Computed values

With r2SCAN on HSE06 geometries, we obtain for a Sn–vacancy defect pair (Sn_In–V_In) in InGaZnO4 in P2/m (Ga and Zn ordered in rows, charge -1, spin 1/2, on the In site with 6 O at a mean 2.19 Å and the In site with 6 O at a mean 2.19 Å, about C1 symmetry, nucleus: Zn with 5 O at 1.97 to 2.20 Å, 2.02 Å from the atom with the most spin) a zinc-67 nuclear quadrupole coupling constant (NQCC) of -11.0 MHz and a local spin population from Voronoi analysis of 0.023 electrons. Calculations on a Si–vacancy defect pair (Si_Zn–V_Zn) in ZnO (charge +1, spin 1/2, about C1 symmetry, nucleus: Zn with 4 O at 1.97 to 1.98 Å, 3.56 Å from the atom with the most spin) with PBEsol on HSE06 geometries (remark: the sign means little, as η is near 1) yield a zinc-67 nuclear quadrupole coupling constant (NQCC) of -0.61 MHz.